First-principles data

According to DFT-r2SCAN, the neutral point defect Vac_Hf (site 1 of 6) in C₅Hf₆N₂Ti in Cm (42-atom cell, from the pure elements) has a formation energy of 7.7 eV.
According to SevenNet-l3i5 (machine-learned potential), the neutral point defect Vac_La (site 2 of 5) in AlLa₁₄Sn in P4/mmm (32-atom cell, from the pure elements) has a formation energy of 0.5 eV.
According to DFT-PBEsol, the neutral point defect Au_Pd in AuCa₄Pd₂ in R-3m (28-atom cell, from the pure elements) has a formation energy of -0.2 eV.
At the r2SCAN+D3(BJ) level, a neutral Ga vacancy in In2GaPSb2 in I-4m2 (30-atom cell, from the pure elements) shows a formation energy of 2.6 eV.
At the DFT-HSE06 level, a neutral O vacancy (site 1 of 3) in Mg4Zn3O7 in R3 (28-atom cell, from the pure elements) (remark: doubtful: it includes the strain energy of another functional's geometry) shows a formation energy of 5.7 eV.
At the DFT-PBEsol level, the neutral point defect Ti_Hf (next to 2 C and 4 N) in CHfNTi in Pmm2 (32-atom cell, from the pure elements) shows a formation energy of 0.2 eV.
At the PET-MAD-S 1.6 (machine-learned potential) level, the neutral point defect Vac_Cu (site 1 of 3) in Cu₃Pd₄Pt in Pmma (32-atom cell, from the pure elements) shows a formation energy of 1.5 eV.
At the DFT (LDA) level, the neutral point defect Te_Ge (site 2 of 4) in Ge₄SeSn₄Te₇ in P1 (32-atom cell, from the pure elements) (remark: doubtful: it includes the strain energy of another functional's geometry) shows a formation energy of 0.8 eV.
According to DFT-r2SCAN, the neutral point defect Y_La in La₆S₈Y in I4/mmm (30-atom cell, from the pure elements) has a formation energy of 0.4 eV.
At the DFT-HSE06 level, the neutral point defect Oᵢ in CHf₃Si in Cmcm (30-atom cell, from the pure elements) (remark: doubtful: it includes the strain energy of another functional's geometry) shows a formation energy of -3.5 eV.
At the DFT (LDA) level, the neutral point defect Vac_As (site 1 of 2) in AsGa₃NP in P3m1 (36-atom cell, from the pure elements) (remark: doubtful: it includes the strain energy of another functional's geometry) shows a formation energy of 2.2 eV.
According to DFT-r2SCAN, the neutral point defect Vac_N in pyrite-type N₂Sn (24-atom cell, Sn-rich) has a formation energy of 1.7 eV.
At the DFT-HSE06 level, the neutral point defect Se_Te (site 1 of 3) in Cd₃MgSeTe₃ in R3m (32-atom cell, from the pure elements) (remark: doubtful: it includes the strain energy of another functional's geometry) shows a formation energy of -0.4 eV.
According to DFT-r2SCAN, the neutral point defect Vac_Sr in CuGa₄Ir₃Sr₂ in P-4m2 (30-atom cell, from the pure elements) has a formation energy of 3.6 eV.
According to r2SCAN-L, the neutral point defect Vac_N (next to 6 Ta) in C₂N₂Nb₃Ta₅ in P3m1 (48-atom cell, from the pure elements) (remark: doubtful: it includes the strain energy of another functional's geometry) has a formation energy of 3.1 eV.
According to DFT-r2SCAN, the neutral point defect Vac_Au (next to 10 Au and 2 Pt) in Au₇Pt in Fm-3m (32-atom cell, Au-rich) has a formation energy of 0.7 eV.
According to MACE-MPA-0+D3(BJ) (machine-learned potential), the neutral point defect Vac_P (site 1 of 4) in As₃Nb₈P₅ in Amm2 (32-atom cell, from the pure elements) has a formation energy of 4.1 eV.
At the vdW-DF level, the neutral point defect Vac_Ca in CaGa₂Ge₂Sr₂ in Immm (35-atom cell, from the pure elements) (remark: doubtful: it includes the strain energy of another functional's geometry) shows a formation energy of 2.3 eV.
According to DFT (LDA), the neutral point defect Vac_Na (site 1 of 3) in sodium sulfite in P-3 (36-atom cell, from the pure elements) (remark: doubtful: it includes the strain energy of another functional's geometry) has a formation energy of 4.0 eV.
At the optB88-vdW level, the neutral point defect Vac_Ag (site 2 of 3) in Ag₄Ba₂InSn₃ in P-4m2 (30-atom cell, from the pure elements) (remark: doubtful: it includes the strain energy of another functional's geometry) shows a formation energy of 0.6 eV.
According to DFT-HSE06, the neutral point defect Vac_Cl in antarcticite (CaCl₂H₁₂O₆) (42-atom cell, from the pure elements) (remark: doubtful: it includes the strain energy of another functional's geometry) has a formation energy of 4.4 eV.
According to DFT-PBEsol, the neutral point defect Vac_Si (next to 1 Ge and 3 Si) in GeSi₃Sn₆ in P1 (30-atom cell, from the pure elements) (remark: doubtful: a label or description may not fit the structure that was computed) has a formation energy of 1.1 eV.
At the DFT-HSE06 level, the neutral point defect P_Se in La₃PSe₂ in Immm (30-atom cell, from the pure elements) (remark: doubtful: it includes the strain energy of another functional's geometry) shows a formation energy of 0.7 eV.
According to MS0, the neutral point defect Caᵢ in BCa₂N in C2/m (24-atom cell, from the pure elements) (remark: doubtful: it includes the strain energy of another functional's geometry) has a formation energy of 3.7 eV.
According to DFT-r2SCAN, the neutral point defect Va_S (next to 1 Mo and 2 V) in a sheet of MoS₄V (36-atom cell, from the pure elements) has a formation energy of 1.8 eV.
At the DFT-PBEsol level, the neutral point defect Y_Sc in InNSc₂Y in P4/mmm (30-atom cell, from the pure elements) shows a formation energy of 0.3 eV.
According to rVV10, the neutral point defect Vac_Te in MnNiSTe in R3m (28-atom cell, from the pure elements) has a formation energy of 2.1 eV.
At the DFT-PBEsol level, the neutral point defect Vac_F in potassium hexafluoronickelate(IV) in Fm-3m (36-atom cell, from the pure elements) shows a formation energy of 2.3 eV.
At the DFT-HSE06 level, the neutral point defect Vac_Au (site 3 of 4) in Au₄InSi in P-1 (36-atom cell, from the pure elements) (remark: doubtful: it includes the strain energy of another functional's geometry) shows a formation energy of 0.4 eV.
At the optB88-vdW level, the neutral point defect Vac_In in As₅Ga₃In₂ in Cm (30-atom cell, from the pure elements) (remark: doubtful: it includes the strain energy of another functional's geometry) shows a formation energy of 2.4 eV.
According to DFT-PBEsol, the neutral point defect Vac_Pt (site 3 of 4) in La₂MnPt₉ in P4/mmm (24-atom cell, from the pure elements) has a formation energy of 1.2 eV.
At the optB88-vdW level, the neutral point defect Vac_Sn in Se₄SnZn₂ in P-42m (28-atom cell, from the pure elements) (remark: doubtful: it includes the strain energy of another functional's geometry) shows a formation energy of 2.5 eV.